thermal ALD of HfSi onto the Si-terminated HfSi(210) substrate (b < c < a axis convention) with a HfF4 → SiH4 → H2 cycle (doses: 10 Pa for 2 s then 100 Pa for 10 s then 100 Pa for 10 s, with 5 s purges) was studied in a mean-field microkinetic model on optB88-vdW//rev-vdW-DF2 (worse than guessing on published processes) (remark: this model missed its lab check; some by-products' volatility is assumed; no growth of HfSi; that may be false, as this functional puts deposition too far uphill), where its net Hf growth per cycle (400 °C) equals 0.023 atoms/nm² and its net Si growth per cycle (400 °C) equals 0.047 atoms/nm².